At the rev-vdW-DF2 level, an ordered monolayer of the silanetriol C12H12O3Si (O-H* + R-Si(OH)3 → O-Si(OH)2R* + H2O, R = biphenyl-4-yl) on 4H-SiC(0001), with one OH on each top Si atom (3.49 molecules per nm², 2 per cell) (remark: this kind of calculation missed its lab check; on the hexagonally stacked one of this polytype's two terraces; the silanes aren't cross-linked) shows a z_max(molecules) − z_max(uncoated surface), excluding H atoms of 8.5 Å.
According to rev-vdW-DF2 with spin-orbit coupling, a bilayer of MoSiGeN4 (N-Si-N-Mo-N-Ge-N from the bottom) on MoSiGeN4 (N-Ge-N-Mo-N-Si-N from the bottom) in AbBcBbA CbBaBbC stacking (sites lettered from the bottom, anions in capitals) (remark: not checked against measurements) has an Ev(Γ) vs. top-surface vacuum level of -5.920 eV, a VBM weight on layer 1 from the bottom of 50 %, a VBM weight on layer 2 from the bottom of 50 %, a K-valley conduction band edge Ec relative to the vacuum level on the upper side of -4.591 eV, a contribution of layer 1 from the bottom to the conduction band minimum of 50 % and a contribution of layer 2 from the bottom to the conduction band minimum of 50 %.